At the r2SCAN level, the (Ti<sub>In</sub> + C<sub>O</sub>) complex in bixbyite indium(III) oxide (space group Ia-3) shows a transition level above valence band (+2/+1) of 1.66 eV.

According to HSE06, a (112)-oriented surface of SrFe<sub>2</sub>(P<sub>2</sub>O<sub>7</sub>)<sub>2</sub> (space group P-1) (outermost layer O, subsurface a half layer of O and O, from the bulk band edges) has an electron affinity of 5.89 eV.

According to HSE06, O on Se's site in In2Se3 (space group Imm2) (site 4d at 0 0.35 0.21) has a transition level above valence band (+1/0) of 0.06 eV and a transition level below conduction band (+1/0) of 1.07 eV.

At the r2SCAN with HSE06 band edges level, the C<sub>O</sub> defect in La<sub>3</sub>BO<sub>3</sub>N<sub>2</sub> (space group Pnma) (site 4c at 0.4 0.25 0.42, in the growth that favours it most) shows a formation energy with Fermi level at valence band top (charge +2) of 0.23 eV, a formation energy with Fermi level at valence band top (charge +1) of 0.85 eV, a formation energy with Fermi level at valence band top (charge 0) of 2.19 eV, a formation energy with Fermi level at valence band top (charge -1) of 3.59 eV and a formation energy with Fermi level at valence band top (charge -2) of 5.58 eV.

According to r2SCAN on a learned potential's paths, Sr migration by the vacancy mechanism in SrGa4O7 (space group C2/c) (charge: 2, path: the easiest) has a migration barrier of 3.44 eV.

According to r2SCAN, the (Sn<sub>In</sub> + Al<sub>Zn</sub>) complex in IGZO (InGaZnO<sub>4</sub>) (space group P2/m) (an ordered alloy) has a binding energy (positive if they attract) (Al_Zn(+1) + Sn_In(+1) → Al_Zn–Sn_In(+2)) of -0.32 eV.

According to r2SCAN, Nb on Mo's site next to P on S's site in 2H-MoS2 (space group P63/mmc) has a binding energy (positive if they attract) (Nb_Mo(-1) + P_S(-1) → Nb_Mo–P_S(-2)) of -0.69 eV.

At the r2SCAN+rVV10 level, a (021)-oriented surface of CuTiSn<sub>2</sub>S<sub>5</sub> (space group Cmc2<sub>1</sub>) (outermost layer S, subsurface Sn) shows a work function of 4.55 eV.